Calculated properties

Q: What does PET-OMat-S (machine-learned potential) give for Pt2Cu2Al (R-3m)?
A: The volume is 14.1 Å³ per atom.

Q: What does PET-OMat-S (machine-learned potential) give for BeCu2GeS4 (I-4) (remark: without LO-TO splitting)?
A: The highest zone-center phonon is 504 cm⁻¹.